Calculated properties

crystal, symmetry, case, method, lowest zone-center optical phonon frequency (negative if imaginary) [1/cm]
wurtzite CuCl, P63mc, -, PET-OMAD-S (machine-learned potential), 29.62
Hf1 O7 Si2 Zn1, C2, -, PBEsol, 27.18
Bi2 O2 Se1, I4/mmm, -, PBEsol, 55.52
ordered Cd0.5Hg0.5S0.5Se0.5, R3m, under 4 GPa, PBE, 18.56
Ti1 W1, Cmmm, "(001) biaxial strain, ε = -1%", EAM (force field), 100.7
As1 B4 P2 Sb1, Cm, -, PBEsol, 132.1
In3GaSe4, P3m1, -, PET-OMAD-S+D3(BJ) (machine-learned potential), 13.57
Ga1 Li1 O2, P3m1, -, PBE, 128.6